amorphous InGaZnO4 of low density (5.53 g/cm³), In atom (neighbours O at 2.04, 2.07, 2.13 and 2.14 Å; nearest metal Ga at 3.05 Å; 2.18 Å from the defect) at an O vacancy (charge +2; the missing O was bonded to 1 In, 1 Ga and 1 Zn; nearest metals Ga at 1.8 Å, Zn at 1.8 Å, In at 2.2 Å, Zn at 2.8 Å and Zn at 3.3 Å) by r2SCAN (remark: not checked against measurements; a learned potential made the glass; without the cell's charged background, about 0.2 eV higher per unit of positive charge; with the core hole its sign may differ) → In 1s BE shift (initial state only) vs. mean In BE of the defect-free film 0.77 eV, initial-state In 1s core-level binding energy shift relative to the same atom in the defect-free structure 0.86 eV
amorphous In-Ga-Zn oxide (In:Ga:Zn = 3:1:2), In atom (bonded to 5 O and 1 H; to 6 O without the defect; 2.02 Å from the defect) at an O vacancy holding one H (charge +1; as H on metal; the missing O was bonded to 3 In; nearest metals In at 2.0 Å, In at 2.0 Å, In at 2.2 Å, Ga at 3.5 Å and Zn at 3.7 Å) by r2SCAN (remark: not checked against measurements; a learned potential made the glass; without the cell's charged background, about 0.2 eV higher per unit of positive charge; with the core hole its sign may differ) → In 1s BE shift (initial state only) vs. mean In BE of the defect-free film 0.52 eV, initial-state In 1s core-level binding energy shift relative to the same atom in the defect-free structure 0.74 eV
In-Ga-Zn oxide (amorphous, 1:2:1 metal atomic ratio), In atom (bonded to 6 O; to 5 O without the defect; 2.74 Å from the defect) at an O vacancy holding two H (charge +2; as one H on metal and a hydroxyl; the missing O was bonded to 2 In, 1 Ga and 1 Zn; nearest metals Zn at 2.0 Å, Ga at 2.1 Å, In at 2.5 Å, In at 2.9 Å and Ga at 3.2 Å) by r2SCAN (remark: not checked against measurements; a learned potential made the glass; without the cell's charged background, about 0.2 eV higher per unit of positive charge; with the core hole its sign may differ) → In 1s BE shift (initial state only) vs. mean In BE of the defect-free film 0.65 eV, initial-state In 1s core-level binding energy shift relative to the same atom in the defect-free structure 0.69 eV
non-crystalline In-Zn oxide of metal composition In:Zn = 5:1, In atom (bonded to 5 O; 3.60 Å from the defect) at an O vacancy holding two H (charge +2; as one H on metal and a hydroxyl; the missing O was bonded to 4 In and 1 Zn; nearest metals Zn at 2.0 Å, In at 2.3 Å, In at 2.6 Å, In at 2.7 Å and In at 2.8 Å) by r2SCAN (remark: not checked against measurements; a learned potential made the glass; without the cell's charged background, about 0.2 eV higher per unit of positive charge; with the core hole its sign may differ) → In 1s BE shift (initial state only) vs. mean In BE of the defect-free film 0.09 eV, initial-state In 1s core-level binding energy shift relative to the same atom in the defect-free structure 0.04 eV